DFT results

crystal, symmetry, system, functional, remark, mass-weighted displacement ΔQ between the charge states (+1/0) [amu^½ Å], largest displacement of an atom between the charge states (+1/0) [Å]
4H-SiC, P63mc, "Si on C's site next to interstitial H, on the hexagonal site of C, net spin 0 μB at charge +1 and 1 μB at charge 0, in a metastable form at charge +1", r²SCAN, one charge is never the lowest (negative U), 1.73, 1.25